Computed values

According to DFT-r2SCAN, CuBeSi3 [R3m] has a D_calc of 3.33 g/cm^3, a signed distance to the hull of all other phases (positive above) of 115 meV/atom, a cohesive energy of 4.28 eV/atom and a Fermi-level density of states of 0.18 per eV per atom.
According to DFT-r2SCAN, orthorhombic Na₂CuAs [No. 63] has a D_calc of 3.70 g/cm^3, a signed distance to the hull of all other phases (positive above) of -30 meV/atom and a cohesive energy of 2.70 eV/atom.
According to DFT-r2SCAN, hexagonal Mg₃Al₄C₄S [No. 194] has a D_calc of 2.91 g/cm^3, a signed distance to the hull of all other phases (positive above) of 60 meV/atom and a cohesive energy of 4.79 eV/atom.
According to r²SCAN+rVV10, Hg2Ge2O7 [Fd-3m] has a D_calc of 8.91 g/cm^3, a signed distance to the hull of all other phases (positive above) of 173 meV/atom, a cohesive energy of 3.69 eV/atom and a Fermi-level density of states of 0.50 per eV per atom.
According to r²SCAN+rVV10, rhombohedral GaAlGe₂Si₄Te₂ [No. 160] has a D_calc of 4.12 g/cm^3, a signed distance to the hull of all other phases (positive above) of 14 meV/atom and a cohesive energy of 4.08 eV/atom.
According to DFT-r2SCAN, CaIrH3 [Cmcm] has a D_calc of 7.59 g/cm^3, a signed distance to the hull of all other phases (positive above) of 144 meV/atom, a cohesive energy of 3.74 eV/atom and a Fermi-level density of states of 0.20 per eV per atom.
According to r²SCAN+rVV10, rhombohedral ZnIn [No. 166] has a D_calc of 7.45 g/cm^3, a signed distance to the hull of all other phases (positive above) of 106 meV/atom, a cohesive energy of 2.06 eV/atom and a Fermi-level density of states of 0.31 per eV per atom.
At the r²SCAN+rVV10 level, trigonal CuScTe₂ [No. 164] (treated as non-magnetic) shows a D_calc of 6.46 g/cm^3 and a cohesive energy of 4.19 eV/atom.